First-principles data

Crystal & Case & Functional & Remark & Reaction energy (each species adsorbed separately) [eV] \\
\hline
dissociation of adsorbed Co(acac) into Co* and acac* on Co/Si-terminated CoSi2(110) & acac: acetylacetonate & r²SCAN+rVV10//rev-vdW-DF2 & this method puts whole depositions too far uphill & -0.77 \\